Simulation summary

Task: estimate the PBE0 result for Ga$_2$InAg$_3$Te$_6$ in C2, no. 5 (remark: doubtful: it includes the strain energy of another functional's geometry).
Answer: mixing energy relative to AgGaTe$_2$ and AgInTe$_2$ in the P$\bar{4}$m2 structure -1.250 meV atom⁻¹